With rSCAN, we obtain for a neutral gallium-site vacancy (VGa) (next to 2 As and 2 P) in Ga3Al2P4As (Imm2, no. 44) (30-atom simulation cell) (remark: doubtful: the moment doesn't fit the electron count, so bands are partly filled on this k-mesh) a net μ_spin per cell of 0.711 Bohr magnetons and a largest local magnetic moment (spin contribution) of 0.099 Bohr magnetons. With DFT-PBE, we obtain for silver at the platinum position (AgPt) in ZrPtGe (F-43m, no. 216) (1/8 substitution) (remark: doubtful) a net μ_spin per cell of 0.304 Bohr magnetons and a largest local magnetic moment (spin contribution) of 0.016 Bohr magnetons. With DFT-PBE, we obtain for a neutral magnesium-site vacancy (VMg) (site 1 of 3) in Mg6CdZnO8 (P4/mmm, no. 123) (32-atom simulation cell) (remark: doubtful: the moment doesn't fit the electron count, so bands are partly filled on this k-mesh) a net μ_spin per cell of 1.377 Bohr magnetons and a largest local magnetic moment (spin contribution) of 0.117 Bohr magnetons. With DFT-PBEsol, we obtain for neutral hydrogen at an interstitial site (H_i) in LiLa4AuO8 (Cmmm, no. 65) (28-atom simulation cell) a net μ_spin per cell of 1 Bohr magnetons and a largest local magnetic moment (spin contribution) of 0.410 Bohr magnetons. Calculations on zinc at the gallium position (ZnGa) in NaGaSi2O6 (C2/c, no. 15) (1/4 substitution) with DFT-PBEsol yield a net μ_spin per cell of 1 Bohr magnetons and a largest local magnetic moment (spin contribution) of 0.137 Bohr magnetons. With PW91, we obtain for bismuth at the tin position (BiSn) in Mg2SnSe3 (Immm, no. 71) (1/5 substitution) (remark: doubtful) a net μ_spin per cell of 0.000 Bohr magnetons and a largest local magnetic moment (spin contribution) of 0.000 Bohr magnetons. With r²SCAN+D4, we obtain for F substituting for O (6-fold site) in Mg2H2O3 (P-3m1) (1 in 12) (remark: doubtful) a net μ_spin per cell of 0.125 Bohr magnetons and a largest local magnetic moment (spin contribution) of 0.003 Bohr magnetons. With DFT (LDA), we obtain for antimony at the sulfur position (SbS) (site 2 of 2) in SnPtS2Se2 (P3m1, no. 156) (1/8 substitution) (remark: doubtful) a net μ_spin per cell of 0.001 Bohr magnetons and a largest local magnetic moment (spin contribution) of 0.000 Bohr magnetons.